Simulation summary

rev-vdW-DF2 predicts that the dissociation of adsorbed Si$_2$H$_6$ into adsorbed SiH$_3$SiH$_2$ and H on F-precovered Mo(321) (10.8 F atoms per nm²) (1.11 nm² surface supercell) (remark: the saddle is mainly another motion than the bond's breaking) has a Si-H bond length in the transition state (breaking bond) of 2.11 angstrom, a transition-state imaginary-mode wavenumber with immobile slab atoms, sign dropped of 333 1/cm, a net Bader charge of the adsorbate at the transition state of -0.60 e and a ΔZPE‡ (forward) of -0.07 eV. rev-vdW-DF2 gives dissociation of adsorbed SiH$_2$Cl$_2$ into adsorbed SiHCl$_2$ and adsorbed H on Ni-terminated δ-Ni$_2$Si(100), axes ordered b < a < c, at a PF$_3$ precoverage of 2.9 nm⁻² (1.05 nm² surface supercell) (remark: the layer rearranges into a higher form than its reference, and a lower one may exist) a Si-H bond length in the transition state (breaking bond) of 2.10 angstrom, a transition-state imaginary-mode wavenumber with immobile slab atoms, sign dropped of 440 1/cm, a net Bader charge of the adsorbate at the transition state of -0.05 e and a ΔZPE‡ (forward) of -0.04 eV. rev-vdW-DF2 gives the reaction SiH3CH3* → SiH2CH3* + H* on Si-terminated MnP-type RhSi(011) (axes b < a < c) precovered with 4.4 PF3 per nm² (1.58 nm² surface supercell) a Si-H bond length in the transition state (breaking bond) of 1.70 angstrom, a transition-state imaginary-mode wavenumber with immobile slab atoms, sign dropped of 55 1/cm, a net Bader charge of the adsorbate at the transition state of 0.17 e and a ΔZPE‡ (forward) of -0.02 eV.